Relaxed structures from a DFT study of Ru on N's site in free-standing monolayer h-BN

They can include metastable forms and reference structures, such as a clean host or a free molecule. Learned potentials proposed many of the starting structures, and made any amorphous part.

A slab (B81N80Ru, net moment 1 μB), relaxed in rev-vdW-DF2:
162
Lattice="22.5838 0 0 -11.2919 19.5581 0 0 0 16" pbc="T T F"
B 10.037 0 6.929
B 12.548 0 6.942
N 10.037 1.449 6.934
N 12.546 1.449 6.935
B 11.292 2.173 6.931
B 13.801 2.173 6.949
N 11.291 3.622 6.931
N 13.801 3.622 6.937
B 12.546 4.347 6.928
N 12.546 5.796 6.926
N 15.056 5.796 6.938
B 11.291 6.52 6.94
B 13.801 6.52 6.926
N 11.291 7.969 6.946
N 13.801 7.969 6.923
N 16.311 7.969 6.933
B -5.018 8.693 6.944
B 12.546 8.694 6.937
B 15.056 8.693 6.923
N -5.018 10.142 6.928
N 12.546 10.143 6.95
N 15.055 10.143 6.923
B -6.273 10.867 6.922
B -3.763 10.865 6.936
B 13.801 10.867 6.942
N -6.274 12.316 6.925
N -3.763 12.314 6.923
B -5.018 13.039 6.921
B -2.508 13.038 6.928
N -5.019 14.488 6.925
N -2.509 14.487 6.919
N 0.001 14.487 6.944
B -3.764 15.212 6.922
B -1.254 15.212 6.926
N -3.764 16.661 6.929
N -1.254 16.661 6.922
B -2.509 17.385 6.925
B 0.001 17.385 6.933
N -2.51 18.834 6.932
N 0.001 18.834 6.929
B 7.527 0.001 6.964
B 15.059 0 7.006
N 7.527 1.45 6.983
N 15.055 1.448 6.986
B 8.782 2.174 6.961
B 16.308 2.173 7.028
N 8.781 3.622 6.972
N 16.309 3.622 7.002
B 7.526 4.346 7.022
B 10.036 4.347 6.95
B 15.056 4.346 6.955
B 17.564 4.347 7.048
N 7.527 5.795 7.027
N 10.036 5.796 6.956
N 17.565 5.796 7
B -3.764 6.521 7.027
B 8.781 6.52 6.989
B 16.311 6.52 6.953
N -3.764 7.969 6.983
N 8.782 7.969 6.992
B -2.507 8.69 7.004
B 7.527 8.693 7.02
B 10.037 8.693 6.973
N -2.508 10.139 6.967
N 0.001 10.139 7.02
N 2.509 10.139 7.048
N 5.018 10.141 7.044
N 7.528 10.142 7.022
N 10.037 10.143 6.989
B -1.253 10.864 6.978
B 1.255 10.864 7.019
B 3.764 10.865 7.037
B 6.273 10.866 7.035
B 8.782 10.867 7.017
B 11.291 10.867 6.983
N -1.254 12.313 6.95
N 1.256 12.313 6.988
N 3.765 12.314 7.021
N 6.274 12.315 7.042
N 8.783 12.316 7.046
N 11.292 12.316 7.018
N 13.8 12.316 6.962
B -7.528 13.04 6.951
B 0.001 13.038 6.96
B 2.51 13.038 6.999
B 5.019 13.04 7.035
B 12.546 13.041 7.011
N -7.529 14.489 6.973
N 2.511 14.488 6.989
N 5.021 14.489 7.045
B -8.783 15.213 7.038
B -6.274 15.213 6.957
B 1.256 15.212 6.961
B 3.766 15.213 7.018
N -6.274 16.662 6.983
N 1.256 16.661 6.953
N 3.767 16.662 7.02
B -5.019 17.386 6.964
B 2.511 17.385 6.98
N -5.02 18.835 6.988
N 2.512 18.834 6.971
B 5.019 0.001 7.071
B 17.569 0.001 7.148
N 5.021 1.449 7.105
N 17.559 1.449 7.115
B 6.274 2.174 7.05
N 6.272 3.622 7.075
N -2.512 5.8 7.116
N 5.018 5.795 7.137
B 6.272 6.519 7.07
N -1.253 7.965 7.07
N 1.254 7.964 7.129
N 3.763 7.966 7.108
N 6.273 7.968 7.052
B 0.001 8.69 7.074
B 2.508 8.69 7.095
B 5.018 8.691 7.067
B 7.529 13.041 7.061
B 10.038 13.041 7.061
N 7.53 14.49 7.1
N 10.038 14.489 7.125
N 12.546 14.49 7.061
B 6.275 15.215 7.09
B 11.292 15.214 7.147
N -8.782 16.66 7.094
N 6.277 16.664 7.123
B -7.528 17.386 7.065
B 5.021 17.386 7.072
N -7.527 18.834 7.133
N 5.022 18.835 7.069
B 18.806 2.176 7.228
N 18.813 3.626 7.165
B 5.018 4.346 7.162
B 20.066 4.356 7.229
B -1.253 6.516 7.15
B 1.253 6.516 7.222
B 3.763 6.518 7.165
B 8.784 15.214 7.153
N 8.784 16.662 7.241
B -10.032 17.381 7.238
B 7.53 17.389 7.213
B 3.773 2.171 7.253
N 3.767 3.623 7.282
N 0 5.788 7.268
N 2.509 5.793 7.254
N 11.293 16.659 7.263
N 7.533 18.838 7.261
B -8.77 19.552 7.33
B 20.071 0.008 7.447
N 2.534 1.442 7.419
B 2.513 4.348 7.369
B 10.038 17.382 7.353
N -10.021 18.819 7.406
N 20.04 1.458 7.459
N -1.279 3.646 7.461
B -0.008 4.345 7.454
N 1.262 3.626 7.574
N 10.038 18.827 7.56
B 1.352 2.183 7.825
B 21.216 2.237 7.832
B 11.33 19.473 7.811
Ru -0.052 1.475 9.081

A slab (B81N80Ru, charge -1), relaxed in rev-vdW-DF2:
162
Lattice="22.5838 0 0 -11.2919 19.5581 0 0 0 16" pbc="T T F"
N 0 14.488 6.844
B 10.035 -0.001 6.893
B 12.549 -0.001 6.893
N 10.036 1.448 6.908
N 12.547 1.448 6.908
B 8.778 2.171 6.943
B 11.292 2.171 6.908
B 13.806 2.171 6.943
N 11.292 3.621 6.917
N 13.803 3.621 6.949
B 10.035 4.344 6.93
B 12.549 4.344 6.929
N 10.037 5.794 6.93
N 12.547 5.794 6.929
B 8.779 6.517 6.944
B 11.292 6.518 6.925
B 13.805 6.517 6.942
N 8.782 7.968 6.933
N 11.292 7.968 6.923
N 13.802 7.968 6.93
B -5.014 8.69 6.949
B 7.525 8.692 6.935
B 10.036 8.693 6.927
B 12.548 8.693 6.925
B 15.059 8.692 6.932
N -5.017 10.141 6.914
N -2.508 10.14 6.915
N 0 10.14 6.919
N 2.508 10.14 6.917
N 5.017 10.141 6.918
N 7.527 10.142 6.924
N 10.037 10.142 6.931
N 12.547 10.142 6.93
N 15.057 10.142 6.92
B -6.272 10.867 6.913
B -3.762 10.864 6.9
B -1.254 10.863 6.897
B 1.254 10.863 6.899
B 3.762 10.864 6.904
B 6.272 10.867 6.917
B 8.782 10.869 6.934
B 11.292 10.87 6.943
B 13.802 10.869 6.931
N -6.273 12.316 6.911
N -3.764 12.315 6.879
N -1.254 12.314 6.864
N 1.254 12.314 6.866
N 3.764 12.315 6.883
N 6.273 12.316 6.915
B -7.528 13.044 6.944
B -5.019 13.041 6.897
B -2.509 13.039 6.866
B 0 13.038 6.856
B 2.509 13.039 6.868
B 5.019 13.041 6.9
B 7.528 13.044 6.947
N -5.019 14.489 6.907
N -2.51 14.488 6.86
N 2.51 14.488 6.862
N 5.019 14.489 6.911
B -3.766 15.214 6.889
B -1.255 15.212 6.852
B 1.255 15.212 6.853
B 3.766 15.214 6.892
N -3.765 16.661 6.907
N -1.255 16.661 6.858
N 1.255 16.661 6.859
N 3.765 16.661 6.91
B -2.512 17.386 6.888
B 0 17.385 6.861
B 2.512 17.386 6.889
N -2.511 18.833 6.905
N 0 18.833 6.874
N 2.511 18.833 6.906
B 7.521 -0.001 6.962
B 15.062 -0.001 6.963
N 7.527 1.448 6.979
N 15.057 1.448 6.979
N 8.781 3.621 6.95
B 7.521 4.343 6.992
B 15.062 4.343 6.99
N 7.526 5.794 6.976
N 15.058 5.794 6.974
B 6.267 6.516 6.996
B 16.317 6.516 6.993
N -3.762 7.968 6.986
N -1.253 7.966 7.019
N 1.253 7.966 7.021
N 3.762 7.968 6.99
N 6.271 7.968 6.957
N 16.312 7.968 6.953
B -2.505 8.687 6.972
B 0 8.687 6.986
B 2.505 8.688 6.974
B 5.015 8.69 6.953
N 8.782 12.316 6.953
N 11.292 12.316 6.973
N 13.802 12.316 6.95
B 10.037 13.046 6.991
B 12.546 13.046 6.99
N -7.528 14.489 6.979
N 7.527 14.489 6.982
B -6.276 15.218 6.962
B 6.276 15.218 6.965
N -6.275 16.663 7.007
N 6.275 16.663 7.01
B -5.023 17.388 6.973
B 5.023 17.388 6.975
N -5.022 18.834 7.008
N 5.021 18.834 7.009
B 5.009 0.001 7.119
B 17.575 0 7.12
N 5.021 1.447 7.145
N 17.562 1.447 7.145
B 6.266 2.17 7.057
B 16.318 2.17 7.057
N 6.272 3.621 7.057
N 16.312 3.621 7.056
B 5.009 4.341 7.126
B 17.575 4.341 7.124
N 5.017 5.795 7.061
N 17.567 5.795 7.058
B -3.757 6.515 7.063
B -1.25 6.511 7.129
B 1.25 6.511 7.13
B 3.757 6.515 7.066
N 10.037 14.489 7.054
N 12.547 14.489 7.053
B -8.783 15.22 7.055
B 8.783 15.22 7.057
B 11.292 15.223 7.12
N -8.78 16.659 7.142
N 8.78 16.659 7.144
B -7.533 17.393 7.118
B 7.533 17.393 7.12
N -2.509 5.798 7.151
N 0 5.791 7.215
N 2.51 5.798 7.153
N -7.531 18.836 7.204
N 7.531 18.836 7.206
B 3.758 2.166 7.305
B 18.825 2.166 7.304
N 3.769 3.624 7.264
N 18.815 3.624 7.263
B -2.501 4.345 7.308
B 2.501 4.345 7.309
N 11.292 16.655 7.258
B -10.034 17.393 7.301
B 10.034 17.393 7.301
B 2.502 0.004 7.439
B 20.082 0.004 7.439
B 0 4.338 7.446
N 2.537 1.45 7.53
N 20.047 1.45 7.53
N -1.27 3.644 7.533
N 1.27 3.644 7.534
N -10.025 18.809 7.527
N 10.025 18.809 7.527
B 1.33 2.215 7.964
B 21.254 2.215 7.963
B 11.292 19.471 7.96
Ru 0 1.446 9.156
